Calculated properties

1. Hg<sub>2</sub>GeSiAs<sub>4</sub> (P1): PBEsol+D3 (remark: doubtful: it includes the strain energy of another functional's geometry) energy difference ΔE with respect to the I-4 ordered configuration 75.44 meV/atom
2. BaCdAsF (P4/nmm), +1.5% uniaxial strain along [001], other dimensions held: DFT-PBEsol electron effective mass 0.25 mₑ